Calculated properties

Compound  Space group  Case  Functional  Result
InGa3N4  P-43m  Mg on Ga's site  HSE06  trap level Et − Ev (0/−) 0.14 eV; trap depth Ec − Et (0/−) 2.00 eV
Al2Ag2Te3Se  C2  V(Te), Wyckoff position 2a (0, 0.71, 0)  r2SCAN+rVV10 with HSE06 band edges  emission FWHM at 300 K for hole capture in charge state -1 0.23 eV